Simulation summary

[vdW-DF-cx] SbAsP2Se6 (space group P1): computed band gap of a free layer = 1.43 eV
[rev-vdW-DF2] AcHCl₂ (space group P6₃/mmc): computed band gap of a free layer = 4.67 eV
[r2SCAN+D4] TeSe₂ (space group C2/m): computed band gap of a free layer = 1.70 eV
[r2SCAN+rVV10] Cd(NH2)I (space group Pmm2): computed band gap of a free layer = 1.70 eV